DFT results

Calculations on B11 CuTi with r2SCAN yield a calculated density of 6.56 g/cc, an energy above the convex hull of competing phases of -10 meV/atom, a cohesion energy of 4.43 eV per atom and a total density of states (TDOS) at E_F of 0.58 per eV per atom. When CuTi (amorphous) is measured, the density is 6.25 g/cm³. With r2SCAN+U, we obtain for Ni9O14 [P-1] a calculated density of 5.33 g/cc and an energy above the convex hull of competing phases of 63 meV/atom. Calculations on MoSiN3H [R3m, rhombohedral] with r2SCAN+rVV10 yield a calculated density of 4.85 g/cc, an energy above the convex hull of competing phases of -6 meV/atom and a cohesion energy of 5.50 eV per atom. Calculations on TaGeSb [P4/nmm, tetragonal] with revTPSS yield a calculated density of 11.05 g/cc and a total density of states (TDOS) at E_F of 0.30 per eV per atom. Calculations on In2Zn9MgTe12 [R3m, rhombohedral] with r2SCAN yield a calculated density of 5.55 g/cc, an energy above the convex hull of competing phases of 34 meV/atom and a cohesion energy of 2.52 eV per atom. With PBEsol, we obtain for Ga2Ti5 [Imma, orthorhombic] a calculated density of 5.71 g/cc, an energy above the convex hull of competing phases of 27 meV/atom and a total density of states (TDOS) at E_F of 1.16 per eV per atom. Calculations on Al22Zn7O40 [P1, triclinic] with r2SCAN yield a calculated density of 4.31 g/cc and an energy above the convex hull of competing phases of 27 meV/atom. Calculations on AlZr3 [I4/mmm, tetragonal] with r2SCAN yield a calculated density of 5.89 g/cc, an energy above the convex hull of competing phases of 34 meV/atom, a cohesion energy of 5.44 eV per atom and a total density of states (TDOS) at E_F of 0.94 per eV per atom. Measurements on AlZr3 (Pm-3m) find a density of 5.971 g/cm³ (X-ray density). With r2SCAN, we obtain for L21 MnRu2Si a calculated density of 9.30 g/cc, a cohesion energy of 5.69 eV per atom and a total density of states (TDOS) at E_F of 0.49 per eV per atom. Calculations on Nb2TlS4 [R-3m, rhombohedral] (no spin) with r2SCAN+rVV10 yield a calculated density of 6.11 g/cc, a cohesion energy of 5.15 eV per atom and a total density of states (TDOS) at E_F of 0.582 per eV per atom. Calculations on tantalum disulfide (TaS2) [P6_3mc, hexagonal] with optB86b-vdW yield a calculated density of 6.97 g/cc, an energy above the convex hull of competing phases of 25 meV/atom and a total density of states (TDOS) at E_F of 0.50 per eV per atom. Measurements on TaS2 (trigonal) find a density of 7.1 g/cm³ (powder, pyknometric). With r2SCAN+U, we obtain for MoSi2O7 [Cc, monoclinic] a calculated density of 2.99 g/cc and an energy above the convex hull of competing phases of 38 meV/atom. With r2SCAN, we obtain for Dy9Pr6H4O15F11 [Cm, monoclinic] a calculated density of 7.38 g/cc and an energy above the convex hull of competing phases of 23 meV/atom. Calculations on Bi2MgO4 [P21/c] with r2SCAN+rVV10 yield a calculated density of 7.82 g/cc and a cohesion energy of 4.42 eV per atom. With r2SCAN+rVV10, we obtain for AsTeS2 [P1, triclinic] a calculated density of 3.81 g/cc, an energy above the convex hull of competing phases of 63 meV/atom and a cohesion energy of 2.97 eV per atom. With r2SCAN, we obtain for Al15InC4O16 [Pm, monoclinic] a calculated density of 2.97 g/cc and a cohesion energy of 6.07 eV per atom. With r2SCAN, we obtain for Pa2Ra2O7 [Fd-3m, cubic] a calculated density of 8.42 g/cc, an energy above the convex hull of competing phases of 79 meV/atom and a cohesion energy of 6.78 eV per atom. Calculations on ReYN2 [Pnma, orthorhombic] with revTPSS yield a calculated density of 10.79 g/cc and a total density of states (TDOS) at E_F of 0.14 per eV per atom. Calculations on Cu6SnO8 [Fm-3m] with r2SCAN+U+rVV10 yield a calculated density of 5.46 g/cc and an energy above the convex hull of competing phases of 77 meV/atom. With r2SCAN+rVV10, we obtain for Cd2Ca4As2Se3 [P-3m1, trigonal] a calculated density of 4.66 g/cc, an energy above the convex hull of competing phases of 12 meV/atom and a cohesion energy of 3.94 eV per atom. With vdW-DF-cx, we obtain for BiSbSe2S2 [Cmc2_1, orthorhombic] a calculated density of 6.08 g/cc and an energy above the convex hull of competing phases of 20 meV/atom. With r2SCAN, we obtain for Mn2Li2RbSiAs [P4/nmm, tetragonal] a calculated density of 3.81 g/cc, an energy above the convex hull of competing phases of 108 meV/atom and a cohesion energy of 3.00 eV per atom. With r2SCAN+rVV10, we obtain for WBe3N4 [P6_3mc, hexagonal] a calculated density of 6.25 g/cc, an energy above the convex hull of competing phases of -4 meV/atom and a cohesion energy of 5.92 eV per atom. Calculations on Mn3Se4O12 [P-1, triclinic] with r2SCAN+U+rVV10 yield a calculated density of 4.22 g/cc and an energy above the convex hull of competing phases of 42 meV/atom. With revTPSS, we obtain for Pb3Pd5 [C2/c, monoclinic] a calculated density of 13.01 g/cc and a total density of states (TDOS) at E_F of 0.58 per eV per atom. Calculations on Ti4CaSiN3 [P4/nmm, tetragonal] with r2SCAN yield a calculated density of 4.10 g/cc, an energy above the convex hull of competing phases of 44 meV/atom, a cohesion energy of 5.92 eV per atom and a total density of states (TDOS) at E_F of 0.52 per eV per atom. Calculations on magnesium phosphate (Mg3(PO4)2) [P2_1/c, monoclinic] with r2SCAN yield a calculated density of 3.01 g/cc, an energy above the convex hull of competing phases of 32 meV/atom and a cohesion energy of 5.49 eV per atom. When Mg3(PO4)2 (farringtonite, P21/c) is measured, the density is 2.76 g/cm³ (calculated X-ray density). Calculations on TiTl2O3 [P2_1, monoclinic] with r2SCAN yield a calculated density of 7.44 g/cc and a cohesion energy of 4.92 eV per atom. With PBEsol, we obtain for CuAu8As [P-31m] a calculated density of 15.73 g/cc and a total density of states (TDOS) at E_F of 0.47 per eV per atom. With r2SCAN, we obtain for Ti3Li2N4 [R-3m, rhombohedral] a calculated density of 4.35 g/cc, an energy above the convex hull of competing phases of 31 meV/atom, a cohesion energy of 5.58 eV per atom and a total density of states (TDOS) at E_F of 0.29 per eV per atom. With r2SCAN, we obtain for Pt4YBa [F-43m, cubic] a calculated density of 14.01 g/cc, an energy above the convex hull of competing phases of 130 meV/atom, a cohesion energy of 5.72 eV per atom and a total density of states (TDOS) at E_F of 0.74 per eV per atom. Calculations on Ta2S [P4/mmm, tetragonal] with r2SCAN+rVV10 yield a calculated density of 12.85 g/cc, a cohesion energy of 7.25 eV per atom and a total density of states (TDOS) at E_F of 0.506 per eV per atom.